Simulation summary

With DFT (PBEsol), we obtain for MnRh5Se8 in I-4m2 a lattice constant a of 7.219 Å and a lattice constant c of 10.30 Å.
Calculations on a Cd dopant on a Hg site (site 1 of 2) in rhombohedral BeHg6Te7 in R3, rhombohedral (1 in 12) with DFT (r2SCAN) yield a lattice constant a of 12.01 Å, a lattice constant c of 11.15 Å, a mean distance from the doped site to its 4 nearest neighbours of 2.835 Å and a change in volume per atom of -0.100 %.
With DFT (PBEsol), we obtain for a Co dopant on an Al site in D03-ordered Fe3Al (1 in 8) a lattice constant a of 5.654 Å, a mean distance from the doped site to its 8 nearest neighbours of 2.392 Å and a change in volume per atom of -0.235 %.
With DFT (PBEsol), we obtain for Ba substituting for La in LaCo4Al in P-6m2 (1 in 6) a lattice constant a of 5.143 Å, a lattice constant c of 3.810 Å, a mean distance from the doped site to its 18 nearest neighbours of 3.170 Å and a change in volume per atom of 0.948 %.
With DFT (r2SCAN), we obtain for Co substituting for Ge (6-fold site) in titanite-type CaGe2O5 in C2/c (1 in 8) a lattice constant a of 6.521 Å, a lattice constant b of 8.782 Å, a lattice constant c of 6.884 Å, a mean distance from the doped site to its 6 nearest neighbours of 1.890 Å and a change in volume per atom of -0.904 %.
Calculations on tetragonal Ca8Y in I4/mmm, tetragonal with DFT (r2SCAN) yield a lattice constant a of 11.67 Å, a lattice constant c of 5.530 Å, a density of 1.807 g/cm³, a mean distance to the nearest neighbour of 3.836 Å and a shortest distance between two atoms of 3.822 Å.
With DFT (r2SCAN), we obtain for monoclinic Pt2AgSe4 in P2/m, monoclinic a lattice constant a of 6.568 Å, a lattice constant b of 7.501 Å and a lattice constant c of 7.138 Å.
With DFT (PBEsol), we obtain for a Te dopant on a vanadium site in monoclinic ZnV2O6 in C2, monoclinic (1 in 8) a lattice constant a of 9.947 Å, a lattice constant b of 3.653 Å, a lattice constant c of 6.771 Å, a mean distance from the doped site to its 2 nearest neighbours of 1.873 Å and a change in volume per atom of 2.398 %.
Calculations on trigonal Hf2Ti3Nb3C4 in P3m1, trigonal with DFT (r2SCAN) yield a lattice constant a of 3.116 Å and a lattice constant c of 20.01 Å.
Calculations on tetragonal VRu3Ge2 in P4/mmm, tetragonal with DFT (r2SCAN) yield a lattice constant a of 2.999 Å, a lattice constant c of 9.032 Å, a density of 10.21 g/cm³, a mean distance to the nearest neighbour of 2.591 Å and a shortest distance between two atoms of 2.581 Å.
Calculations on Mg2ZnBN3 in P63/mmc with DFT (r2SCAN) yield a lattice constant a of 3.444 Å and a lattice constant c of 16.48 Å.
With DFT (r2SCAN), we obtain for a Pb dopant on a Sb site in orthorhombic AgSbS2 in Pnma, orthorhombic (1 in 8) a lattice constant a of 6.317 Å, a lattice constant b of 3.892 Å, a lattice constant c of 15.71 Å, a mean distance from the doped site to its 3 nearest neighbours of 2.800 Å and a change in volume per atom of 0.886 %.
Calculations on a sheet of RhMn3Te8 with DFT (PBEsol) yield a lattice constant a of 7.280 Å and a height between the outermost atoms of 3.157 Å.
With r2SCAN+D3(BJ), we obtain for 1T-SnS2 a lattice constant a of 3.658 Å and a lattice constant c of 5.942 Å. In the lab, SnS2 (P-3m1) shows a = 3.638 Å (2H).
Calculations on orthorhombic Ag2CuSn2 in Fmmm, orthorhombic with rVV10 yield a lattice constant a of 4.531 Å, a lattice constant b of 4.558 Å, a lattice constant c of 20.40 Å, a density of 8.145 g/cm³, a mean distance to the nearest neighbour of 2.866 Å and a mean distance from Sn to its 8 nearest neighbours of 3.153 Å.
Calculations on a Hg dopant on a Sb site in orthorhombic CuSbSnS4 in Imma, orthorhombic (1 in 4) with DFT (PBEsol) yield a lattice constant a of 7.404 Å, a lattice constant b of 7.590 Å, a lattice constant c of 10.47 Å, a mean distance from the doped site to its 6 nearest neighbours of 2.675 Å and a change in volume per atom of -1.307 %.